Computed values

r²SCAN run on ScPd₂Sb (Fm3̄m) finished: mean Bader charge (Sc) = 1.61 e, mean Bader charge (Pd) = -0.74 e, mean Bader charge (Sb) = -0.13 e
r²SCAN run on Pd₅Cu₂Al (Pbam) finished: states at the Fermi level per eV per atom of its element (Pd 4d) = 0.19, states at the Fermi level per eV per atom of its element (Cu 3d) = 0.13, states at the Fermi level per eV per atom of its element (Al 3p) = 0.23
r²SCAN+U run on BaInVF₆ (P3m1) finished: electron density of states mass = 10 m_e, effective density of conduction states at 300 K = 8.4e+20 per cm³, distance to the next conduction band of its spin = 1.93 eV, distance to the conduction bottom of the other spin = 1.17 eV, hole mass = 5.1 m_e, hole density of states mass = 8.3 m_e
r²SCAN run on IrPtSi2 (Pmc21) finished: elastic constant (C44) = 111 GPa, elastic constant (C55) = 80.9 GPa, elastic constant (C66) = 120 GPa
r²SCAN run on Na₂CeNpS₄ (P2/m) finished: energy of formation = -2.01 eV per atom
r²SCAN run on CmIr₂ (Fd3̄m) finished: states at the Fermi level = 0.45 per eV per atom
r²SCAN run on Y₂CuO₄ (Cmce) finished: gap slope with pressure = -15.6 meV/GPa, calculated gap slope with log volume = 2.21 eV, calculated least direct gap slope with log volume = -1.61 eV, log moment slope with log volume = 0.48, hydrostatic bulk modulus = 142 GPa
r²SCAN run on LaY₃Ru (Cm) (remark: metallic, and in good metals electrons carry most of the heat) finished: bulk over shear modulus = 2.57, longitudinal sound speed = 3.28 km/s, transverse sound speed = 1.66 km/s, mean sound speed = 1.86 km/s, Debye temperature = 180 K, minimum lattice thermal conductivity = 0.39 W/(m K)
r²SCAN run on K₃ErSb₂O₆ (P3̄m1) (remark: 4f levels left out) finished: calculated band gap = 3.15 eV
r²SCAN run on CaRuIn₄ (Cmcm) finished: reflectance (450 nm) = 55 %, reflectance (550 nm) = 60 %, reflectance (633 nm) = 61 %, reflectance (650 nm) = 62 %
r²SCAN+rVV10 run on C₇H₂BrF₄NO (P1̄) finished: shear modulus = 7.7 GPa, Young's modulus = 20.0 GPa, Poisson ratio = 0.30, density = 2.44 g/cm³, hydrostatic bulk modulus = 14.6 GPa, universal anisotropy index = 7.3
r²SCAN run on Au₂ZnAl (Cm) finished: unscreened plasma energy of free electrons = 7.21 eV, least unscreened plasma energy over polarisations = 5.74 eV, plasmonic quality −ε1/ε2 at 633 nm = 1.1, sunlight absorbed by an opaque piece = 27 %, daylight through a 10 nm film = 24 %, width of hyperbolic range = 0.00 eV
r²SCAN run on Sr₄Pt₄Si (P4₂/n) finished: absorption of a small sphere in water (400 to 700 nm) = 28 μm²/μm³, absorption of a small sphere in water (700 to 1350 nm) = 7.5 μm²/μm³
HSE run on Mg(HSO4)2 (P21/c) finished: calculated least direct gap = 7.96 eV, calculated band gap with spin-orbit coupling = 7.96 eV
r²SCAN run on Na5OsO6 (C2/m) finished: largest spin moment within a sphere = 0.41 μB
r²SCAN run on RbFeTaSe₃ (P2₁/m) finished: sizes of spin moments (with spin-orbit coupling, Fe) = 2.78 μB, sizes of spin moments (with spin-orbit coupling, Ta) = 0.48 μB